DFT results

amorphous SiO2 with 4.1 OH per nm², HfCl4 adsorbed on a full inhibitor layer of (tert-butyl)(dimethylamino)dimethylsilane (bound by SiMe2(tBu)(NMe2) + H* → SiC6H15* + C2H7N; 2.1 per nm²), 1.45 nm² cell, gas at 10 Pa by transition-state theory on HSE06-D3(BJ)//r2SCAN+rVV10 (remark: not checked against measurements; one patch of a glass that a learned potential made; the slab has a lower form; with estimated vibrations) → log₁₀ of the equilibrium fractional surface coverage of the undissociated molecule at 250 °C, reactions excluded -5.5
bare (100) face of TiN, (cyclopentadienyl)tris(dimethylamido)zirconium adsorbed on a full inhibitor layer of aniline (bound by aniline → C6H6N* + ½ H2; 4.5 per nm²), less one molecule per cell,, A = 1.78 nm², P = 10 Pa by transition-state theory on optB88-vdW//r2SCAN+rVV10 (remark: not checked against measurements; with estimated vibrations) → log₁₀ of the equilibrium fractional surface coverage of the undissociated molecule at 250 °C, reactions excluded -6.0
clean W(110) surface, SiH3(NSi2H6) adsorbed on a full inhibitor layer of aniline (bound by aniline → C6H6N* + ½ H2; 2.7 per nm²), A = 1.48 nm², P = 10 Pa by transition-state theory on r2SCAN+rVV10 (remark: not checked against measurements; it binds more strongly between the inhibitors; with estimated vibrations) → log₁₀ of the equilibrium fractional surface coverage of the undissociated molecule at 250 °C, reactions excluded -6.6
aminated m-HfO2(001) with 3.8 bridging NH2/nm² and 3.8 bridging OH/nm², tetrakis(dimethylamido)hafnium adsorbed, A = 1.06 nm², P = 10 Pa by transition-state theory on r2SCAN+rVV10 (remark: not checked against measurements; crowded by its periodic images; the slab has a lower form) → log₁₀ of the equilibrium fractional surface coverage of the undissociated molecule at 250 °C, reactions excluded -6.3
clean Ru(0001) surface, bis(acetylacetonato)dicarbonylruthenium adsorbed on a full inhibitor layer of bis(dimethylamino)dimethylsilane (bound by SiMe2(NMe2)2 → SiC6H17N2* + ½ H2; 1.9 per nm²), A = 1.57 nm², P = 10 Pa by transition-state theory on rev-vdW-DF2//r2SCAN+rVV10 (remark: not checked against measurements; with estimated vibrations) → log₁₀ of the equilibrium fractional surface coverage of the undissociated molecule at 250 °C, reactions excluded -9.7